1. clean W(110) surface, C atom (bonded to H and 2 C, and to W of the surface; C-C 1.45 to 1.46 Å, C-surface W 2.19 Å; one of 2 alike) of intact adsorbed pyridine, areal coverage of 0.88 per square nanometer: PBEsol ΔSCF on r²SCAN+rVV10 geometries (remark: not checked against measurements) core-level C 1s binding-energy shift (relative to C bonded to H and 2 C in gaseous pyridine, 1.39 and 1.39 Å from its heavy neighbours, after adding the adsorbate-free surface's work function) -1.80 eV
2. low-density amorphous InGaZnO₄ (4.75 g/cm³), O atom (bonded to 3 Ga; 3.96 Å from the defect) at interstitial H (charge -1; as a hydroxyl; nearest metals Zn at 2.5 Å, In at 2.8 Å, Ga at 2.9 Å, In at 2.9 Å and Ga at 3.5 Å): LAK on r²SCAN geometries (remark: such values missed their lab check; a learned potential made the glass; it may ionize in a larger cell; metals trap two of the electrons, and in HSE06 such forms are almost never as stable as charge +1; includes a lasting rearrangement of the glass) C_Q(¹⁷O) 4.53 MHz
3. Cl⁺ elimination from CHCl₂I⁺ in vacuum to yield CHClI: ωB97M-V//ωB97X-D3(BJ) (remark: not checked against measurements) E_diss at 0 K 6.41 eV
4. fully H-covered 4H-SiC(0001) with one adatom on each top Si site, reaction Si-H* + Hf(NMe2)4 → Si-NMe2* + HfH(NMe2)3 (Hf(NMe2)4 = tetrakis(dimethylamido)hafnium), 0.98 nm² surface unit cell, gas-phase pressure of 10 Pa: transition-state theory on optB88-vdW//r²SCAN+rVV10 (remark: r2SCAN+rVV10 missed its lab check on sticking probabilities; on the hexagonally stacked one of this polytype's two terraces; with estimated vibrations) base-10 logarithm of the per-site net rate in s⁻¹ at 150 °C, assuming no competing reactions -21.3, base-10 logarithm of the per-site net rate in s⁻¹ at 250 °C, assuming no competing reactions -18.2, base-10 logarithm of the per-site net rate in s⁻¹ at 350 °C, assuming no competing reactions -16.2, base-10 logarithm of the per-site net rate in s⁻¹ at 450 °C, assuming no competing reactions -14.6
5. two-atom system of uncharged Ru and Pd in free space, energies in the center-of-mass system, collision at zero impact parameter, lowest state found: scalar-relativistic PBE0 (remark: not checked against measurements) r_min at 1000 eV 0.693 Å, r_min at 3000 eV 0.4944 Å
6. AlCl₃ on Mo(110) precovered with 0.5 ML O in threefold hollow sites, (2×1) cell, molecular adsorbate, areal density 0.89 nm⁻²: r²SCAN+rVV10 (remark: not checked against measurements; at best metastable, as a reacted form is lower in r2SCAN+rVV10) adsorption energy with respect to 1/2 Al₂Cl₆(g) -1.50 eV
7. the reaction NHN* → NH* + N* on Ru(10-11): optB88-vdW//rev-vdW-DF2 (remark: the same calculation in rev-vdW-DF2 missed its lab check) activation energy (E_a) relative to the adsorbed reactant state 0.47 eV
8. KCu4Sb2 in R-3m, r2SCAN structure: LAK product of bulk resistivity and electron mean free path for current along a, with constant mean free path 15.4 ×10⁻¹⁶ Ω m², resistivity–mean free path product for transport along c, constant-λ approximation 3490 ×10⁻¹⁶ Ω m², resistivity scaling figure of merit ρλ (constant-λ approximation, from orientation-averaged σ) 23.1 ×10⁻¹⁶ Ω m²